Sr3P14 in P21/c, temperature: 600, bands: hse06, doping: 19 by r²SCAN's bands fitted to HSE06's (with spin-orbit coupling) -> Eg used (HSE06+SOC, < 0 for band overlap) 2.54 eV